r²SCANh gives LiCo2O4 (space group P2/m) an energy of formation of -1.48 eV/atom.